First-principles data

Formula	Symmetry	Method	Result
TlMnICl₂	#11	r2SCAN+U+rVV10	principal EFG component Vzz at the Tl site -3.24 ×10²¹ V/m²; Tl-site field-gradient asymmetry parameter 1; principal EFG component Vzz at the Mn site -4.77 ×10²¹ V/m²; Mn-site field-gradient asymmetry parameter 0.53; magnitude of the Mn quadrupole coupling constant 38.0 MHz; highest pure quadrupole resonance frequency of manganese 10.9 MHz
YSc₄Sb₅	#71	r2SCAN+rVV10	ΔEf -1.2 eV per atom
SrCuHgF₆	#5	r²SCAN	distance to the convex hull 60 meV per atom; E_coh 3.78 eV per atom; density ρ 5.83 g/cm^3; E_form (SOC) -2.508 eV per atom
BaRu₂Ga₉	#191	r²SCAN	average volume of barium atoms by Bader partitioning 27.2 Å3; average volume of ruthenium atoms by Bader partitioning 18.6 Å3; average volume of gallium atoms by Bader partitioning 18.1 Å3
La₂IrPd₃Ge₄	#115	r²SCAN	average volume of lanthanum atoms by Bader partitioning 21.3 Å3; average volume of iridium atoms by Bader partitioning 22.6 Å3; average volume of palladium atoms by Bader partitioning 19.8 Å3; average volume of germanium atoms by Bader partitioning 17.0 Å3
CuCo₂O₄	#160	r2SCAN+U	ΔEf -1.1 eV per atom
LaSc₂Au₄Zn	#166	r²SCAN	5d-projected electron count per La site in the occupied bands 2.2; occupied La 5d band centre relative to EF -2.22 eV; 4f-projected electron count per La site in the occupied bands 0.2; occupied La 4f band centre relative to EF -2.21 eV; 3d-projected electron count per Sc site in the occupied bands 1.9; occupied Sc 3d band centre relative to EF -2.46 eV
LaPtO₃	#12	r2SCAN shifted to the HSE06 gap	refractive index in the long-wavelength limit 2.45; high-frequency dielectric constant ε∞ 6.00; real refractive index (589 nm) 2.57; optical anisotropy Δn in the long-wavelength limit 0.075; birefringence at 589 nm 0.110; energy at which direct absorption first reaches 1 per micrometre 3.17 eV
VS2	P-6m2	r2SCAN+rVV10 shifted to the HSE06 gap	no(589 nm) 3.63; refractive index n in the crystallographic c direction at λ = 589 nm 2.78
Ca7SeBr12	R-3	r2SCAN+rVV10 shifted to the HSE06 gap	refractive index in the long-wavelength limit 1.79; high-frequency dielectric constant ε∞ 3.19; real refractive index (589 nm) 1.82; optical anisotropy Δn in the long-wavelength limit 0.005; birefringence at 589 nm 0.006; Abbe no. 32
Tb₂CuB₈O₁₆	#14	r2SCAN+U	ΔEf -2.8 eV per atom
In₅Np₂Cl₁₂	#12	r2SCAN+U	Np local moment 3.73 Bohr magnetons
CoPdP₂O₇	#5	r2SCAN+U	mean local plus induced spin moment per Co atom 3 Bohr magnetons
CaCu₆Ga₆	#71	r²SCAN	nearest-neighbour Cu–Cu distance 2.52 Å; first-neighbor distance r(Cu–Ga) 2.52 Å; nearest-neighbour Ga–Ga distance 2.60 Å; first-neighbor distance r(Ca–Ga) 2.96 Å
La6PtAs2S3	C2/m	r2SCAN+rVV10	total spin magnetic moment with spin-orbit coupling 0.34 μB per formula unit
FeNi₁₂Si₃	#123	r²SCAN	net spin moment 0.4 μ_B/atom
RaMgSi	#129	r²SCAN	average volume of radium atoms by Bader partitioning 35.5 Å3; average volume of magnesium atoms by Bader partitioning 7.7 Å3; average volume of silicon atoms by Bader partitioning 46.8 Å3
YZrS₃	#62	r²SCAN	net spin moment 0.0 μ_B/atom
NiPd₄Zn₅	#123	r²SCAN	unscreened free-carrier plasma energy ħω_p 6.70 eV; minimum unscreened plasma energy over polarizations 5.14 eV; lowest plasmon energy 11.96 eV; LSPR quality factor −ε′/ε″ (λ = 633 nm) 0.51; percentage of solar radiation absorbed by an opaque slab 32 %; T_vis of a 10 nm film 37 %
PdTe	#166	r2SCAN+rVV10	unscreened free-carrier plasma energy ħω_p 6.27 eV; minimum unscreened plasma energy over polarizations 5.17 eV; lowest plasmon energy 14.99 eV; LSPR quality factor −ε′/ε″ (λ = 633 nm) 1.4; percentage of solar radiation absorbed by an opaque slab 28 %; T_vis of a 10 nm film 38 %
LiCa₂Fe₂N₃	#15	r²SCAN	ΔEf -0.8 eV per atom
Ba₂Ag(BO₃)₂	#12	r2SCAN shifted to the HSE06 gap	refractive index in the long-wavelength limit 2.29; high-frequency dielectric constant ε∞ 5.27; optical anisotropy Δn in the long-wavelength limit 1.219; birefringence at 589 nm 4.302; energy at which direct absorption first reaches 1 per micrometre 2.06 eV; theoretical absorption edge offset above Eg 0.02 eV
Ca₃Se₂S	#71	r2SCAN+rVV10	CBM effective mass 0.41 m₀
AgBi₂Se₃Cl	#11	r2SCAN+rVV10	modulus of elasticity in shear 18.6 GPa; Young modulus 49.6 GPa; Poisson's ratio σ 0.34; density ρ 7.45 g/cm^3; bulk modulus B 49.5 GPa; universal anisotropy index A^U 0.39
Au₃Sb₂	#166	r²SCAN	DOS at EF 0.42 per eV per atom
NH₄La(C₂O₄)₂	#14	r2SCAN+rVV10	hole mass along an axis tilted 5° from [101] 3.0 m₀; hole effective mass at 26° from the normal to the bc plane 9.7 m₀; hole effective mass along [010] 10 m₀
Gd₂Mg₃Ni₂	#65	r²SCAN	net spin moment 0.0 μ_B/atom
Cs₂CuNbSe₄	#70	r2SCAN+rVV10	stiffness coefficient c11 68.1 GPa; stiffness coefficient c12 17.5 GPa; stiffness coefficient c13 8.7 GPa; stiffness coefficient c22 24.8 GPa; stiffness coefficient c23 11.5 GPa; stiffness coefficient c33 27.3 GPa
Li₃Pd₄Sb	#139	r²SCAN	mean atomic volume 14 A^3/atom
CoTeS₂	#166	r²SCAN	ΔEf -0.3 eV per atom
Y₆RhSn₂	#189	r²SCAN	volume magnetization μ0M 0.12 T; spin polarization at the Fermi level 52 %
VF₅	#19	HSE06	theoretical direct band gap 4.98 eV; theoretical band gap with SOC 4.97 eV